Crystal & Space group & System & Functional & Largest lasting moment of a d shell in the paramagnet [μB] & Largest instantaneous moment of a d shell [μB] & Mass enhancement of the quasiparticles \\
\hline
FeSb2Ta6 & P-62m, #189 & - & PBEsol+DMFT & 0.134 & 1.735 & 1.051 \\
AgCo8NiPt2 & P2/m, #10 & uniaxial strain ε = -2% along [010] & PBEsol+DMFT & 1.226 & 1.752 & 2.820 \\
B4CoCr4Ni & Pmmm, #47 & biaxially strained by -1% in the (100) plane & PBEsol+DMFT & 0.225 & 1.929 & 1.297 \\
FeSe4 & C2/m, #12 & - & PBEsol+DMFT & 0.265 & 1.552 & 1.303 \\